{"compound": "Tc", "space_group": "Fm-3m", "method": "PBE", "near-Fermi-level density of states (DOS, window half-width ≈ 0.2 eV) [states/eV per atom]": 1.122, "mean Fermi speed [10⁵ m/s]": 6.708}
{"compound": "AlB2N3", "space_group": "Imm2", "method": "PBE", "E_f [eV atom⁻¹]": -1.00}